hybrid DFT (HSE06) run on substitutional nitrogen impurity (N_O) in amorphous In-Ga-Zn-O of composition In:Ga:Zn = 3:1:2, at an O site originally bonded to Ga at 1.80 Å, In at 2.07 Å, In at 2.24 Å (remark: a learned potential made the glass; not checked against measurements, and a related check on crystals missed; one site in one model) finished: transition level (+1/-1) above Ev = 1.91 eV
PBE0-D3(BJ)//ωB97X-D3(BJ) run on the gas-phase dissociative ionization e⁻ + IrHCl3 → IrCl3⁺ + H + 2 e⁻ (remark: not checked against measurements; a ground state's spin is unsure) finished: Eth (thermochemical, 0 K) = 11.97 eV